Simulation summary

Compound, Symmetry, Method, Calculated VBM–CBM gap [eV]
monoclinic Y₂SiTe, "C2/m, #12", WC, 0.00